Calculated properties

We ran PBE on a (100) slab of ScCuP<sub>2</sub> (No. 129) (5.4 Å film) and found that its density of states within about 0.2 eV of the Fermi level is 0.446 states/eV per atom.